DFT results

| compound | measured | theory | ΔH$_{f}$ [eV per atom] |
|---|---|---|---|
| gallium antimonide-I | formation enthalpy -41.7 kJ/mol, or -0.216 eV/atom (ZnS type, 298 K) | PET-OMAD-S (machine-learned potential) | -0.12 |